formula; symmetry; method; E_f [eV atom⁻¹]
La3TaReO10; Cm; r2SCAN; -3.1
KZn4P3; R-3m; r2SCAN; -0.4
Zr3O3N2; Cmcm; r2SCAN; -2.9
Ba3AgCr4(PO4)8; P1; r²SCAN+U; -2.5
Ce3MgIr8; R3m; r2SCAN; -0.7
Lu17Al6WO36; P1; PBE0; -3.4
CdIn2SnP4; I-42m; r2SCAN; -0.3
ScPdGa; Pnma; PBEsol; -0.9
Mg6Cu16Si7-type Hf6Ni16Ge7; -; r2SCAN; -0.6
PdCu2; I4/mmm; r2SCAN; -0.1
SbTeSe4; P2/m; r²SCAN+rVV10; -0.1
chalcopyrite BeSiAs2; I-42d; r²SCAN+rVV10; -0.3